{"compound": "InAlBAs₃", "space_group": "No. 6", "method": "PET-OMat-S (machine-learned potential)", "volume [Å³ per atom]": 21.8}
{"compound": "La₂CdZnSb₂O₂", "space_group": "No. 115", "method": "GGA-PBEsol", "volume [Å³ per atom]": 21.5}